Simulation summary

NaFeO2 (R-3m), (11-20) surface, 5.7 Å film by r²SCAN (remark: doubtful: it includes the strain energy of another functional's geometry) => surface energy 1.01 J/m²
ordered Pt2Ge0.5Si0.5 (C2/m), (010) face, 4.0 Å film by GGA-PBEsol (remark: doubtful: it includes the strain energy of another functional's geometry) => surface energy 1.82 J/m²
Ge9Si (R3m), Sb substituting for Ge (site 4 of 9), 1 in 36 by r²SCAN => calculated widest gap near the Fermi level 0.380 eV, calculated gap between filled and empty levels 0.000 eV
orthorhombic strontium hydride, (001) face, 18.0 Å film by SevenNet-l3i5 (machine-learned potential) => surface energy 0.44 J/m²
ordered Sn0.5Si0.5O2 (P21212), (010) face, 9.8 Å film by WC => electron affinity 5.15 eV
ordered SnS1.25Se0.75 (Pm), neutral antisite selenium on the tin sublattice (site 3 of 4), 24-atom cell, from the pure elements by PBE+D3(BJ) => formation energy 1.83 eV
C15 CaRh2, neutral antisite rhodium on the calcium sublattice, 24-atom cell, Ca-rich by r²SCAN => formation energy 3.38 eV
RhCoAl2 (P4/mmm) by GGA-PBE => volume 12.6 Å³ per atom
BeCo2O3 (Imm2), neutral missing cobalt atom, 30-atom cell by GGA-PBE (remark: doubtful: the moment doesn't fit the electron count, so bands are partly filled on this k-mesh) => net spin moment of the cell 3.341 μB, largest spin moment on one atom 2.436 μB
cubic double perovskite Ba2NaOsO6, neutral missing oxygen atom, 30-atom cell by GGA-PBE => largest shift of a host atom 0.699 Å
AlIn5P2As3Sb (P1) by r²SCAN => volume 27.5 Å³ per atom
cadmium zirconate (CdZrO3) (R32) by HSE => calculated band gap 4.08 eV
polar orthorhombic zirconia, (100) face, 10.6 Å film by HSE (remark: doubtful: the cells may differ in a second way, such as a distortion that only some of them made, so their differences needn't come from the stated change) => calculated band gap 5.26 eV; vs experiment: ZrO2 (phase not stated): band gap = 5.8 eV (gate oxide)
PdNiGeSi (P21), (001) face, 16.7 Å film by GGA-PBEsol => work function 4.60 eV
yttrium platinum bismuthide (YPtBi) (R3m), neutral antisite platinum on the yttrium sublattice, under -1.5% of biaxial strain in the (111) plane, 24-atom cell by r²SCAN => calculated gap between filled and empty levels 0.000 eV
RuIr (P-6m2) by BLYP (remark: doubtful: it includes the strain energy of another functional's geometry) => formation energy 0.08 eV per atom
Ta3MoCo2 (Fmm2), (110) face, 6.4 Å film by GGA-PBEsol => density of states within about 0.2 eV of the Fermi level 1.164 states/eV per atom
ordered In0.5Al0.5N (P3m1), (11-20) face, 10.0 Å film by DFT-LDA => calculated band gap 1.04 eV; vs experiment: In0.5Al0.5N (alloy, wurtzite, P63mc): optical gap = 2.56 eV (film, sputtered on sapphire, degenerate n-type 10^20-10^21 cm-3, Burstein-Moss shifted)
Sc2In3AlN6 (C2/m) by r²SCAN => hole mass (harmonic mean over directions) 0.555 m_e
PdAu2 (I4/mmm) by GGA-PBE (remark: doubtful) => density of states within about 0.2 eV of the Fermi level 0.400 states/eV per atom
RbCdHg3As3 (Pmm2) by GGA-PBE => density of states within about 0.4 eV of the Fermi level 0.372 states/eV per atom
B4 zinc oxide, (10-10) face, 8.4 Å film by MACE-MPA-0+D3(BJ) (machine-learned potential) => surface energy 1.19 J/m²
GdFeO3-type barium zirconium sulfide, (100) face, 3.5 Å film by HSE06@PBE => ionization energy 5.41 eV
CdSiMoO6 (P312) by GGA-PBEsol => lattice constant a 4.931 Å, lattice constant c 4.773 Å
ordered Ga0.5Al0.5As0.5Sb0.5 (R3m), germanium on the arsenic site, under +0.8% of biaxial strain in the (0001) plane (on the ordered crystal's own axes), 1 in 7 by PET-OMAD-S (machine-learned potential) => substitution energy 1.02 eV
CoPtNi, (001)-oriented slab, about 13 Å thick ({0001} on the underlying hexagonal axes), with Al for the outermost Pt by GGA-PBEsol => magnetic moment 0.76 μB per atom
ordered Sn0.5Ge1.5SiN4 (Pm), neutral missing nitrogen atom (site 4 of 8), 28-atom cell by GGA-PBEsol => calculated gap between filled and empty levels 0.000 eV
ordered Zr0.5Ti0.5H2 (C2/m), neutral interstitial oxygen, 24-atom cell, from the pure elements by WC (remark: doubtful: it includes the strain energy of another functional's geometry) => formation energy -3.20 eV
YSc2N3 (P-3m1), (10-10) face, 11.3 Å film by DFT-LDA => density of states within about 0.2 eV of the Fermi level 0.268 states/eV per atom
ordered PbS0.5Se0.5 (R-3m), (11-20) face, 6.4 Å film by GGA-PBEsol => work function 4.38 eV
RbLuF4 (R-3m), Sr substituting for Rb, 1 in 4 by GGA-PBEsol (remark: doubtful) => net spin moment of the cell 0.111 μB, largest spin moment on one atom 0.009 μB
Li2AgP (P63/mmc), cadmium on the lithium site, 25% Cd by GGA-PBEsol => density of states within about 0.4 eV of the Fermi level 0.204 states/eV per atom